DFT results

Crystal & System & Functional & Remark & Work function [eV] & Change in work function from the unmodified surface [eV] \\
\hline
ruthenium (10$\bar{1}$0) surface, bare before adsorption, with 4.4 × 10¹⁴ Cl atoms/cm² adsorbed & lateral cell area of 0.92 nm² & RPBE//r2SCAN+rVV10 & its electronic state is in doubt; r2SCAN+rVV10 missed its lab check on level shifts; r2SCAN+rVV10's magnetism here may be an artefact & 5.22 & 0.66 \\